DFT results

## hexagonal MgYZn$_4$ (P6/mmm)
HISS results
volume: 19 Å³/atom

## monoclinic InScGaB$_2$N$_5$ (Cm)
HSE06 hybrid DFT results
computed smallest direct gap: 2.682 eV

## Be2ZnCdTe4 (Pm)
optPBE-vdW results
shear modulus (Hill average): 24.46 GPa
Young's modulus (Hill average): 62.20 GPa
Poisson's ratio (Hill average): 0.272
longitudinal speed of sound in a polycrystal: 3.838 km/s
transverse speed of sound in a polycrystal: 2.150 km/s

## monoclinic NaCd$_2$GaSe$_3$S (Cm)
r2SCAN meta-GGA results
volume: 27 Å³/atom

## cubic LiNbIrTl (F$\bar{4}$3m)
r2SCAN meta-GGA results
computed band gap: 0.9 eV

## trigonal SrScZn$_2$Ga$_2$ (P$\bar{3}$m1)
r2SCAN+rVV10 results
remark: doubtful: it includes the strain energy of another functional's geometry
formation energy: -0.5 eV/atom

## orthorhombic TaRhPt (Imm2)
r2SCAN meta-GGA results
electron-phonon coupling constant λ: 0.602
electrons' mean free path at 300 K: 5.976 nm

## AgAlSiS4 (I-4), +0.5% biaxial strain in the (001) plane
r2SCAN meta-GGA results
static dielectric constant: 7

## trigonal Nb$_2$C (diniobium carbide) (P$\bar{3}$m1), uniaxial [0001] strain of -1.2%
r2SCAN meta-GGA results
lowest optical phonon at the zone centre (negative if imaginary): 156.6 cm⁻¹

## orthorhombic Mo$_5$Al (Cmmm)
DFT (PBEsol) results
volume: 15 Å³/atom

## Ca3Sb2S4Te2 (R-3m)
r2SCAN+rVV10 results
lattice constant a: 4.083 Å
lattice constant c: 60.01 Å
density: 4.296 g/cm³
mean distance to the nearest neighbour: 2.884 Å

## Hf2TiZr6Ag3 (Cmmm), +3% biaxial strain in the (001) plane
r2SCAN meta-GGA results
longest distance from Ti to its first shell of neighbours: 3.226 Å
strain normal to the (001) plane: -3.996 %